Compound & Symmetry & System & Method & Remark & Result \\
\hline
amorphous ZrO2 & - & reaction Zr-O + H2 → Zr-H + H-O of one molecule with one Zr-O bond, at one 2.13 Å bond picked as typical, with the attacked Zr bonded to 6 O, and the leaving O to 3 Zr at angles of 110° and 143° to the bond & PBE0-D3(BJ) on r²SCAN+rVV10 geometries & a learned potential made the glass; the attacked bond doesn't fully break & calculated transition-state band gap at Γ 5.26 eV; calculated E$_g$(Γ) of the product cell 4.83 eV \\
F/Si(100)-(2×1) with F-Si-Si-F dimers & - & etch step F2(g) → F (on a further Si) + F (on the site's neighbour Si and the site's own Sn), with the surface's Si-Sn (the named bond) parted (the first reaction of F2 near the Sn-Si back bond of (*Si)2SnF2; once the site has reacted with 1 F2; Sn in place of the reacting Si atom), 1.18 nm² cell & transition-state theory on r²SCAN+rVV10 & this method missed its lab check on barriers; another bond may react more easily; the saddle may be that of another motion & log base 10 of the number of barrier crossings per second per open site from the gas at 250 °C and 1 Torr 4.7; log base 10 of the number of barrier crossings per second per open site from the gas at 600 °C and 1 Torr 4.4 \\
isolated neutral Ti–Cr atom pair & - & lowest electronic state found, spin-unrestricted & scalar-relativistic r²SCAN & - & number of spin-up minus spin-down electrons with the atoms 0.5 Å apart 2; number of spin-up minus spin-down electrons with the atoms 0.6 Å apart 0.00; number of spin-up minus spin-down electrons with the atoms 0.7 Å apart 2; number of spin-up minus spin-down electrons with the atoms 0.8 Å apart 0.00; number of spin-up minus spin-down electrons with the atoms 0.9 Å apart 0.00; number of spin-up minus spin-down electrons with the atoms 1 Å apart 0.00 \\
zero-bias junction of FE Hf$_{0.5}$Zr$_{0.5}$O$_2$(001) (Pca2_1) with Ti-terminated TiN(111) on both sides & - & 8 cation planes thick, ordered alloy, rock-salt TiN strained to fit the film, abrupt single-domain model, polarization counted from cubic fluorite, polarized from bottom to top, with one O moved from the film's outermost layer into the electrode at the bottom interface, one per 79 Å², neutral cell & r²SCAN+rVV10 & not checked against measurements; an electrode reconstructed; the vacancy moved or changed its form; the defect is spread over several sites; the film became distorted at an interface & d(vacancy–nearest Zr) after relaxation 2.36 Å; d(vacancy–nearest Ti) after relaxation 2.06 Å; d(vacancy–nearest O) after relaxation 2.71 Å; d(vacancy–nearest N) after relaxation 0.08 Å; d(vacancy–nearest Hf) after relaxation 2.13 Å; distance from the moved O to the nearest Ti (after relaxation) 2.11 Å \\
tetragonal Pd$_5$TlAs & P4/mmm & r2SCAN structure & r²SCAN + Boltzmann transport with a constant relaxation time & this method missed its lab check on Hall coefficients for a constant mean free path; a component's sign depends on the scattering that is assumed & weak-field ordinary Hall coefficient at 295 K with the magnetic field along the a axis 2.83 ×10⁻¹⁰ m³/C; low-field ordinary R$_H$ (295 K, H ∥ c) 4.38 ×10⁻¹⁰ m³/C; 295 K ordinary Hall coeff. (low field, avg. over directions, − for electrons, + for holes) 3.34 ×10⁻¹⁰ m³/C \\
a free-standing (101) film of 8 cation layers cut from polar orthorhombic (Pca21) Hf0.5Zr0.5O2 & - & polar axis c, Hf and Zr in alternate planes, with 2 × (OH⁻ added on the positive face and H⁺ added on the negative face) per 37 Å² cell & LDA on r²SCAN+rVV10 geometries & not checked against measurements & energy of the uncleaved crystal above the bulk monoclinic phase (space group P21/c) 43.3 meV per cation \\
zircon-type HfSiO$_4$ & - & yttrium replacing hafnium ($\mathrm{Y_{Hf}}$), charge -1, atom: Hf with 8 O at 2.09 to 2.33 Å, 3.6 Å from the defect & r2SCAN meta-GGA & - & net Bader charge on Hf in the ground state 2.73 e; change in Hf Bader charge relative to the perfect crystal -0.01 e \\
substrate-free film of 10 cation layers cut parallel to (11$\bar{2}$0) from a wurtzite-type AlN crystal (P63mc) & - & with 1 HCl taken up on each face per 27 Å² cell & LDA on r²SCAN+rVV10 geometries & not checked against measurements; sensitive to the arrangement of H & absolute vacuum-level difference between the two surfaces 0.00 eV \\
amorphous Si$_{36}$N$_{22}$C$_{28}$H$_{54}$ (SiCN:H, [H] = 39 at.%) & - & reaction Si-C + H2 → Si-H + H-C of one molecule with one Si-C bond, at one 1.92 Å bond picked for a low transition state, with the attacked Si bonded to 2 N and 2 C, and the leaving C to 1 H and 3 Si at angles of 93°, 102° and 146° to the bond, in the product & r²SCAN+rVV10 & the glass is a bond-switching model & QTAIM charge of the attacked Si center 2.87 e; Bader charge q(C) of the leaving atom -1.47 e; QTAIM charge of the molecule's attacking H atom -0.66 e; q$_{Bader}$(transferred H) 0.03 e \\
coincidence interface of Si-terminated CoSi2(111) with Al-terminated α-Al2O3(0001) & - & matched at 7:4 surface cells, rotated by 19.1°, Al2O3 strained by 4.5% and 4.5% & r2SCAN meta-GGA & an idealized interface; the partner is strained, as a thick film wouldn't be & minimum interfacial Co-Al distance 2.39 Å; minimum interfacial Co-O distance 2.45 Å; minimum interfacial Si-Al distance 2.37 Å; minimum interfacial Si-O distance 1.69 Å \\
4H-SiC & P63mc & Mn on C's site, 4H polytype, quasi-cubic (k) C site, charge +2, 3 unpaired electrons, Mn relaxed off the site, like an interstitial beside a vacancy, no free-carrier scattering, 1e20 defects/cm³ & PBEsol (partly with r²SCAN force constants) + T-matrix and Boltzmann transport & the same calculation in r2SCAN missed its lab check on dopants that give free carriers; the defect's scattering is probably a little low; leaves out scattering by the defect's spin or reorientation; from a small supercell, whose images affect the defect strongly & average phonon-defect scattering rate at 2 THz 1.6 ns⁻¹; average phonon-defect scattering rate at 3 THz 52 ns⁻¹; average phonon-defect scattering rate at 4 THz 97 ns⁻¹; average phonon-defect scattering rate at 6 THz 200 ns⁻¹; average phonon-defect scattering rate at 8 THz 200 ns⁻¹; average phonon-defect scattering rate at 12 THz 180 ns⁻¹ \\
gaseous FeCl(CO)4 & - & name: tetracarbonylchloroiron & ωB97X-D3(BJ) & - & Hirshfeld charge of the iron atom 0.01 e; Hirshfeld charge of the chlorine atom -0.26 e; lowest net charge of one carbonyl ligand from Hirshfeld population analysis 0.03 e; most positive Hirshfeld charge on a single CO ligand 0.09 e; Hirshfeld spin population on the Fe atom 0.90; Hirshfeld spin population on the Cl atom 0.06 \\